Calculated properties

Task: estimate the NEVPT2 result for Ba$_4$Ga$_2$HfTeO$_{12}$ in C2/m.
Answer: energy of Cr³⁺'s ⁴T2 band 1.60 eV and energy of Cr³⁺'s ⁴T1(F) band 2.53 eV